Calculated properties

According to r2SCAN, the (01-12) surface of HoMo6Se8 (R-3) (ending in Se over Se and Mo) has a γ_surf of 0.58 J/m^2.

According to r²SCAN with HSE06 band edges, Hf on Ba's site in Ba3Hf2O7 (I4/mmm) (site 4e at 0 0 0.19) (remark: further charges may be stable) has a zero-phonon line energy E_ZPL for capture of a hole by the defect with charge +1 of 4.36 eV, a structural relaxation energy after a defect of charge +1 captures a hole of 1.91 eV, an average phonon energy for hole capture in charge state +1 of 35 meV, a lower-bound estimate of the Huang–Rhys parameter S for hole trapping in charge state +1 of 54.3, a classical barrier ΔE_b for non-radiative hole capture in the +1 charge state of 0.78 eV and a PL band maximum ħω_max for radiative capture of a VBM hole in charge state +1 of 2.44 eV.

At the r2SCAN level, the orthorhombic Sr3In11(011) surface (Immm) (outermost layer a half-occupied layer of In, subsurface In and Sr) shows an average surface stress (f_xx + f_yy)/2 (positive in tension) of 1.0 N/m.

According to r²SCAN+rVV10 with HSE06 band edges, Ni on In's site in KInBr4 (Pnna) (remark: further charges may be stable) has a number of unpaired spins in charge state 0 of 3 and a number of unpaired spins in charge state -1 of 2.

At the r²SCAN with HSE06 band edges level, Li on Hg's site in Cu2HgSiTe2S2 (C2) (in the growth that favours it most) shows a formation energy E_f of the defect with charge 0 for a Fermi level at the top of the valence band of 0.40 eV and a formation energy E_f of the defect with charge -1 for a Fermi level at the top of the valence band of 0.42 eV.

According to r²SCAN with HSE06 band edges, C substituting for O in rhombohedral Li2ScIO6 (R3) (9b lattice site, (x, y, z) = (0.01, 0.38, 0.45), host decomposition phases as chemical reservoirs) (remark: further charges may be stable) has a defect formation energy E^f for a mid-gap Fermi level of 8.06 eV.

At the r²SCAN with HSE06 band edges level, a native O interstitial in trigonal Bi2Mg4O9 (P-3c1) shows a number of unpaired spins in charge state +2 of 2, a number of unpaired spins in charge state +1 of 1 and a number of unpaired spins in charge state 0 of 0.00.

At the r2SCAN level, the tetragonal PtSe(100) surface (P42/mmc) (outermost layer a half-occupied layer of PtSe2, subsurface Pt) shows a γ_surf of 0.87 J/m^2.

At the r²SCAN with HSE06 band edges level, La on Ba's site in Ba3AlF9 (Pnma) (site 4c at 0.05 0.25 0.1) (remark: further charges may be stable) shows a number of unpaired spins in charge state +1 of 0.00 and a number of unpaired spins in charge state 0 of 1.

According to r2SCAN, the (110) surface of Sr3Ta2O8 (C2/c) (ending in SrO2 over O) has a filled surface-state level above E_v of 0.16 eV, an unoccupied surface-state position below the conduction band edge of 0.46 eV and an average surface stress (f_xx + f_yy)/2 (positive in tension) of 0.0 N/m.

At the r²SCAN+U level, a randomly substituted solid solution of LaY0.75V0.25O3 (P21/c) shows a V/N of 14.5 Å³ per atom.

At the r²SCAN+rVV10 level, the (10-1) surface of HfSe3 (P21/m) (ending in half a plane of Se over Hf, half a plane of Se and Se) shows an average surface stress (f_xx + f_yy)/2 (positive in tension) of 0.2 N/m.